| Crystal | Space group | Case | Theory | Remark | Result |
|---|---|---|---|---|---|
| YPd2Al | #194 | +2% isotropic strain within the (0001) plane | WC | - | D(E) averaged from about 0.2 eV below to about 0.2 eV above EF 0.564 states/eV per atom |
| Pb2ErNbO6 | #225 | - | MACE-MPA-0 (machine-learned potential) | without LO-TO splitting | highest phonon wavenumber at q = 0 (without LO–TO splitting) 810 cm-1 |